Calculated properties

Crystal & Space group & System & Functional & Remark & Result \\
\hline
B3 N3 Sb2 Te3 & P321, #150 & - & r2SCAN+rVV10 & - & magnetic moment per atom 0.00 μB/atom \\
Mo1 N4 Si1 Zn2 & P1, #1 & - & r2SCAN & - & calculated band-gap energy 0.29 eV \\
Al5 N4 & Cm, #8 & - & r2SCAN & - & density 3.15 g/cm³; energy relative to the most stable decomposition products 43 meV per atom; cohesion energy 5.53 eV/atom; N(E$_{F}$) 0.05 per eV per atom \\
O7 S1 Sr1 Ta1 & P$\bar{1}$, #2 & - & r2SCAN & - & ΔE$_{f}$ -2.49 eV/atom \\
C2 Mo1 N3 Ti4 & P6$_{3}$/mmc, #194 & - & r2SCAN & - & K$_{0}$ 304 GPa \\
SrBiCdFeO6 & R3 & - & r2SCAN+U & - & ΔE$_{f}$ -1.73 eV/atom \\
Al1 B4 Fe2 Mn2 & Immm, #71 & - & PBEsol & - & calculated band-gap energy 0.00 eV \\
B2 F3 O3 Sb1 & P1, #1 & - & r2SCAN+rVV10 & - & density 3.88 g/cm³; energy relative to the most stable decomposition products 5 meV per atom; cohesion energy 5.50 eV/atom \\
Be3 C4 Sc2 Si1 & P$\bar{3}$m1, #164 & - & HSE06 & - & calculated band-gap energy 0.42 eV \\
As1 Ni2 O7 V1 & Cc, #9 & - & r2SCAN+U & - & atomic volume 12.9 Å³ per atom \\
LiMnF4 & P21/c & - & a test of r2SCAN+U's magnetic order (no splitting calculated) & - & mean altermagnetic spin-splitting energy calculated with the HSE06 hybrid functional 0.000 eV \\
Mg4BAsSe4 & Cmc21 & - & r2SCAN+rVV10 & - & ΔE$_{f}$ -1.13 eV/atom \\
Bi2 Fe1 Te5 Zn1 & C2/m, #12 & - & r2SCAN+rVV10 & - & density 7.03 g/cm³; energy relative to the most stable decomposition products 152 meV per atom; cohesion energy 2.83 eV/atom; N(E$_{F}$) 0.20 per eV per atom \\
Al4 Co8 Fe3 Zr1 & I4/mmm, #139 & - & r2SCAN & - & density 7.28 g/cm³; energy relative to the most stable decomposition products 47 meV per atom; cohesion energy 4.86 eV/atom; N(E$_{F}$) 0.22 per eV per atom \\
Ba1 Cu4 O5 & Pmma, #51 & - & r2SCAN & - & calculated smallest direct gap 0.71 eV \\
O4 Zn5 & P3m1, #156 & - & r2SCAN & - & density 5.61 g/cm³; energy relative to the most stable decomposition products 87 meV per atom; cohesion energy 3.45 eV/atom; N(E$_{F}$) 0.03 per eV per atom \\
GeV2Se5 & Pm & - & r2SCAN+rVV10 & the magnetic order is undecided & highest magnetic moment on any atom 1.30 μ_B; saturation magnetisation μ_0M_s 0.14 T; abs((N_↑ − N_↓)/(N_↑ + N_↓)) at E$_{F}$ 54 %; energy change from FM to the most stable non-FM ordering 0.0 meV per magnetic atom \\
NbV2C & Cmcm & - & isotropic Eliashberg theory in r2SCAN & - & T$_{c}$ obtained from the isotropic Eliashberg equations with the r²SCAN functional 0.0 K \\
Co1 Pd2 Rh1 & P$\bar{6}$m2, #187 & double counting: fixed, bands: r2scan, kelvin: 600 & r2SCAN+DMFT at 600 K with a fixed double counting, paramagnetic & - & gap in the paramagnetic DMFT spectral function 0.0 eV; largest long-lived local moment along one axis in paramagnetic DMFT 1.57 μ_B; maximum instantaneous local moment along a single axis (DMFT) 1.88 μ_B \\
Sr2MgAlN3 & P212121 & - & r2SCAN & - & ΔE$_{f}$ -0.89 eV/atom \\
Ba3RhNb4O15 & P4/mbm & (111) surface & r2SCAN & - & surface energy 1.01 J/m^2 \\
NiPd4Au6 & C2/m & - & r2SCAN & - & density 15.72 g/cm³; cohesion energy 3.84 eV/atom; N(E$_{F}$) 0.437 per eV per atom \\
Au1 Cr1 Mo1 O6 Ti1 & Pmmm, #47 & - & r2SCAN+U & - & atomic volume 12.9 Å³ per atom \\
Co2B6O9ClF2(NO3) & P3 & - & r2SCAN+U+rVV10 & - & density 3.09 g/cm³; energy relative to the most stable decomposition products 52 meV per atom \\
Co4 Mo4 Si7 & I4/mmm, #139 & - & r2SCAN & - & K$_{0}$ 239 GPa \\
Mn1 Ru3(211) surface & Pm$\bar{3}$m, #221 & - & r2SCAN & - & surface energy 2.63 J/m^2 \\
B1 Cu2 N1 O6 & C2, #5 & - & r2SCAN+U & - & ΔE$_{f}$ -1.07 eV/atom \\
O2 Pd1 Ti1 & Pmma, #51 & - & r2SCAN+U & the magnetic order is undecided & highest magnetic moment on any atom 0.39 μ_B; saturation magnetisation μ_0M_s 0.07 T; abs((N_↑ − N_↓)/(N_↑ + N_↓)) at E$_{F}$ 55 %; energy change from FM to the most stable non-FM ordering 0.0 meV per magnetic atom \\
Ba1 Te6 W1 Y2 & P$\bar{1}$, #2 & - & r2SCAN & - & ΔE$_{f}$ -1.21 eV/atom \\
Mg4 Nb2 O9 & P$\bar{3}$c1, #165 & gap: HSE06, wavelength: 589, thickness: 500 & an independent-particle absorption spectrum (r2SCAN, shifted to HSE06's gap) & - & calculated absorption onset offset E$_{onset}$ − E$_{g}$ 0.04 eV; refractive index at a wavelength of 589 nm 2.00; Δn(589 nm) 0.073 \\
Al1 Co3 Mn2 & Cmmm, #65 & - & r2SCAN & - & highest magnetic moment on any atom 3.20 μ_B; saturation magnetisation μ_0M_s 1.69 T; abs((N_↑ − N_↓)/(N_↑ + N_↓)) at E$_{F}$ 19 %; energy change from FM to the most stable non-FM ordering 36 meV per magnetic atom \\
Hf1 Mo1 Se6 Ta1 & Pm, #6 & - & r2SCAN+rVV10 & - & ΔE$_{f}$ -1.01 eV/atom \\